Simulation summary

Calculations on the band of the O-H stretch of weakly hydrogen-bonded OH bonded to Si (the higher in wavenumber of 2 such; one mode per cell) at the reacting site after the step O-SiMe3* + BCl3 → O-BCl2* + SiMe3Cl (earlier: SiMe3(NMe2) binds at O-H and loses NMe2 as HNMe2) on alpha-cristobalite SiO2 (101) surface carrying 4.9 × 10¹⁴ single silanols/cm² (lateral cell size 1.6 nm²) with r2SCAN+rVV10 (remark: such values missed their lab check in r2SCAN+rVV10; the product may have lower forms) yield an ω_harm of 3821 cm-1 and a harmonic freq. (deuterated, H → D) of 2783 cm-1.